Simulation summary

Q: What does HSE06, of the electrons alone, at long wavelengths give for TmCu3S3 (R-3)?
A: The Δn is 0.120 and the index of refraction (n) is 2.694.

Q: What does r²SCAN+rVV10 give for a (221)-oriented surface of tetragonal Hf₃Si₂ (P4/mbm, #127)?
A: The surface formation energy is 2.49 J/m^2.